DFT results

## La3Rh2Al4 (C2/m, monoclinic)
r²SCAN results
bulk modulus: 72 GPa

## GdScBr6 (C2)
r2SCAN+rVV10 shifted to the HSE06 gap results
direct absorption onset at α = 1 μm⁻¹: 4.36 eV
computed blueshift of the absorption onset from the bandgap: 0.16 eV
direct absorption onset at α = 10 μm⁻¹: 4.55 eV
absorption coefficient at 589 nm from direct transitions: 0.00 per μm
ideal solar cell efficiency η (thickness L = 0.5 μm, direct absorption): 0.0 %